{"compound": "RbAlSiO4", "space_group": "P63", "method": "r²SCAN", "energy spacing of the two uppermost valence bands [eV]": 0.00}